1. InAl₆P₆As (No. 160): r2SCAN meta-GGA computed band gap Eg 1.45 eV
2. Ag₂SiTe₃ (No. 14): HSEsol+SOC computed band gap Eg 0.82 eV
3. Sc₂YAl₂N₅ (No. 160): DFT-LDA (remark: doubtful: the gap is so narrow that the bands may be crossed or inverted) computed band gap Eg 0.08 eV
4. Mg₈SnGe₃ (No. 221): HSE06 hybrid DFT computed band gap Eg 0.24 eV
5. Ba₂LaNbO₆ (No. 87), +1.6% uniaxial strain along [100]: revM11 computed band gap Eg 10.21 eV
6. In₃P₂As (No. 21): HISS computed band gap Eg 1.35 eV
7. thortveitite-type Sc₂Ge₂O₇ (No. 12), +1.5% biaxial strain in the (100) plane: HSE06 hybrid DFT computed band gap Eg 6.16 eV
8. CdSn3O4 (Amm2), +2% biaxial strain in the (001) plane: r²SCAN+D3(BJ) computed band gap Eg 0.00 eV
9. Nb₂N (No. 166), at 8 GPa: HSE06 hybrid DFT computed band gap Eg 0.00 eV [experiment: Nb2N (hexagonal, P63/mmc) at ambient pressure: band gap = 0 eV (a metal, no gap)]
10. gray antimony (Sb), +1.5% biaxial strain in the (10-10) plane: HSE12s computed band gap Eg 0.00 eV [experiment: unstrained Sb (amorphous): band gap = 0.1 eV]
11. Mg2BeCd3Te6 (P3m1): MN15 computed band gap Eg 2.89 eV
12. Zr₆CuIn (No. 200): DFT-LDA computed band gap Eg 0.00 eV